First-principles data

crystal & space group & theory & peak p-type ZT at 600 K with the lattice thermal conductivity scaled from 300 K \\
\hline
Zn4Se3S & R3m & derived from AMSET without the carriers' screening of phonons (r2SCAN's bands fitted to HSE06's, with spin-orbit coupling), and from the phonons' Boltzmann equation (r2SCAN+rVV10) & 0.0459 \\